Compound  Space group  Case  Theory  Remark  Result
CaCuTeF  P4/nmm  -1.5% biaxial strain in the (001) plane  SevenNet-0 (machine-learned potential)  -  volume 19.0 Å³/atom
Ba₄SeTe₃  No. 65  -1.6% biaxial strain in the (001) plane  PBEsol  -  energy relative to the unstrained cell 4.183 meV/atom; mean in-plane stress, positive in tension -1.069 GPa
PbGe₄S₂Se₃  No. 160  -  PET-OMat-S (machine-learned potential)  without LO-TO splitting  top optical phonon 251 cm-1
pyrite PtN₂  -  +2.4% biaxial strain in the (001) plane  GW (G₀W₀@r2SCAN)  -  theoretical smallest direct gap 1.726 eV
lanthanum indium silicide La₂InSi  No. 225  -  WC  -  density of states within about 0.2 eV of the Fermi level 0.884 states/eV per atom; mean Fermi velocity 3.839 10⁵ m/s
AlB2-type CrB₂  -  -  PBEsol+DMFT  -  largest lasting moment of a d shell in the paramagnet 1.055 μB; largest instantaneous moment of a d shell 2.147 μB; mass enhancement of the quasiparticles 2.602
copper silicide Cu₇Si  No. 225  -1% uniaxial strain along [110]  PET-OMAD-S (machine-learned potential)  -  lowest optical phonon at the zone centre (negative if imaginary) 86.17 cm⁻¹
intermetallic CaMg₃La₂  No. 123  -  sX-LDA  -  density of states within about 0.2 eV of the Fermi level 0.834 states/eV per atom
Sr2ZnTe2F2  P-4m2  +1.2% biaxial strain in the (100) plane  PBEsol  -  lowest optical phonon at the zone centre (negative if imaginary) 60.25 cm⁻¹; mean electronic relative permittivity 5.792; long-wavelength refractive index (mean over directions) 2.407
Mg2In2Se5  P-3m1  -  r2SCAN+D3(BJ)  without LO-TO splitting  top optical phonon 305 cm-1
cadmium scandium sulfide CdSc₂S₄  No. 111  -  r²SCAN  -  energy of formation -1.59 eV/atom
Ba₄PI₄Br  No. 12  +1.6% biaxial strain in the (100) plane  r²SCAN  -  theoretical band gap 2.03 eV